First-principles data

r2SCAN gives Hf2ZrC3 (space group P-3m1) a modulus of rigidity of 187 GPa, a Young's modulus of 445 GPa, a Poisson's ratio (μ) of 0.19, a crystal density of 10.6 g/cc, an inverse volume compressibility of 240 GPa and a universal elastic anisotropy (AU) of 0.01. r2SCAN predicts that intermetallic Ni4Rh7Ir (space group P-1) has a Ni 3d partial density of states at the Fermi level per eV per Ni atom of 1.14, a Rh 4d partial density of states at the Fermi level per eV per Rh atom of 1.16 and an Ir 5d partial density of states at the Fermi level per eV per Ir atom of 1.12. Experimentally, Ni2HfSn (Heusler, Fm-3m) has a band gap of 0 eV (a metal, no gap). r2SCAN gives intermetallic Ni2HfSn (space group P6_3/mmc) a calculated fundamental gap including spin–orbit effects of 0.00 eV. r2SCAN predicts that Mg3Ni4Ge4 (space group Immm) has a wavelength of the dip in R(λ) of 390 nm and a reflectivity at the dip of 44 %. r2SCAN predicts that the barium iridium oxide Ba5Ir2O10 (space group C222_1) has an average Ba Bader charge of 1.57 e, an average Ir Bader charge of 1.91 e and an average O Bader charge of -1.17 e. r2SCAN predicts that TbRh3B (space group Pm-3m) has an ωp of 3.62 eV, an RMS Fermi velocity of 3.48 ×10⁵ m/s, a bulk resistivity × electron mean free path of 15.0 ×10⁻¹⁶ Ω m² and a spin polarisation of the current of -28 %. r²SCAN+SOC gives the cesium bismuth sulfide CsBiS2 (space group R-3m) a spin-splitting energy ΔE (VB) of 0.00 meV, a valence-band spin-splitting constant of 0.00 eV Å, an energy separation of the spin-split conduction bands of 0.00 meV and a linear spin-splitting coefficient of the conduction band of 0.00 eV Å. r2SCAN predicts that Sc6RhO12 (space group R-3) has a first-neighbor distance r(Rh–O) of 1.93 Å and a first-neighbor distance r(Sc–O) of 2.03 Å. r²SCAN+rVV10 predicts that Cu(O2)F3 (space group P2/m) has an atomic volume of 12.0 Å3/atom. r²SCAN+rVV10 predicts that the sodium neptunium tin telluride Na3NpSn2Te6 (space group C2/m) has a Fermi-level DOS including spin-orbit effects of 0.33 per eV per atom. r²SCAN+rVV10 predicts that the cesium niobium iodide Cs3Nb2I9 (space group P6_3/mmc) has a bulk modulus K of 15 GPa. As measured, FeI2 (P-3m1) has a pressure slope of the gap of -90 meV/GPa (single crystal, 298 K, charge-transfer gap, linear fit under pressure, near-IR absorption edge). r²SCAN+U+rVV10 gives FeI2 (space group C2/m) a band-gap shift per unit pressure of -51.6 meV/GPa, a calculated hydrostatic deformation potential of the gap (dE_g/dlnV) of 0.96 eV, a calculated direct band gap deformation potential ∂Eg,dir/∂ln V of -0.22 eV, a d(log moment)/d(log volume) of 0.05 and an inverse volume compressibility of 18.6 GPa. r²SCAN+rVV10 gives C5H7Cl2NO2 (space group P2_1/c) an average C Bader charge of 0.38 e, an average H Bader charge of 0.40 e, an average O Bader charge of -1.24 e, an average N Bader charge of -1.36 e and an average Cl Bader charge of -0.44 e. r²SCAN+SOC predicts that the cadmium antimonide CdSb2 (space group I4_122) has a r²SCAN bandgap including SOC of 0.12 eV. r²SCAN+rVV10 predicts that NaInTe (space group Cmcm) has a nearest-neighbour In–In distance of 2.81 Å, a first-neighbor distance r(In–Te) of 2.92 Å and a first-neighbor distance r(Na–Te) of 3.17 Å. r2SCAN gives intermetallic MoCo2Rh (space group Amm2) a worst-axis resistivity scaling figure of merit ρ0 × λ of 27.3 ×10⁻¹⁶ Ω m².